Simulation summary

| compound | symmetry | functional | remark | result |
|---|---|---|---|---|
| ordered Ge₀.₅Si₀.₅C | Pmm2 | r2SCAN meta-GGA | - | formation energy 0.70 eV per atom |
| Cu₂GaGe₃Sr₂ | Amm2 | PET-OMAD-S (machine-learned potential) | without LO-TO splitting | highest zone-center phonon frequency 219 cm⁻¹ |